amorphous InGaZnO4, metal atom (of those within 4 Å) whose 1s level changes most at interstitial H (charge +1) by LAK ΔSCF on r2SCAN geometries (remark: not checked against measurements; a learned potential made the glass; without the cell's charged background, about 0.2 eV higher per unit of positive charge; some sites include a lasting rearrangement of the glass) → mean shift in Ga 2p core-electron binding energy (ΔCEBE) across 25 sites where the atom is gallium, measured from that element's average in the defect-free film 0.30 eV, lowest shift in Ga 2p core-electron binding energy (ΔCEBE) among 25 gallium sites, measured from the gallium mean in the defect-free film -0.15 eV, XPS binding-energy shift of Ga 2p from the gallium average in the defect-free film (highest value among 25 sites where the probed atom is Ga) 0.66 eV, mean shift in Ga 2p core-electron binding energy (ΔCEBE) across the 17 sites whose first coordination shell is 4 O, measured from the Ga average in the defect-free film 0.33 eV, mean shift in Ga 2p core-electron binding energy (ΔCEBE) across the 8 sites whose first coordination shell is 5 O, measured from the Ga average in the defect-free film 0.23 eV, mean shift in In 3d core-electron binding energy (ΔCEBE) across 11 sites where the atom is indium, measured from that element's average in the defect-free film 0.21 eV